{"formula": "monoclinic HfO2", "sg": "P21/c", "case": "Nb on Hf's site next to Zr on Hf's site, charge -1, spin 1, about C1 symmetry, nucleus: Nb with 7 O at 2.11 to 2.28 Å, part of the defect and with the most spin", "xc": "r2SCAN on HSE06 geometries", "remark": "transition-metal guests' couplings missed their lab check; much of the isotropic part may be the PAW potential's error; the PAW potential put a test molecule's isotropic part far off; the orbital term is left out, and may be large; in a test radical the isotropic part was over 25% off the all-electron value", "isotropic part of the ⁹³Nb hyperfine tensor [MHz]": -248}